Within r2SCAN+rVV10, a surface Hf atom (bonded to 7 O; 1.6 Å below the adsorbate-free surface's top heavy atom) beside intact adsorbed aniline on hydroxylated monoclinic HfO2(-111), with 2.3 terminal OH and 2.3 bridging OH per nm² (coverage 0.76 per nm²) is found to have a shortest Hf-O bond distance of 2.09 Å and a maximum Hf–O bond length of 2.31 Å.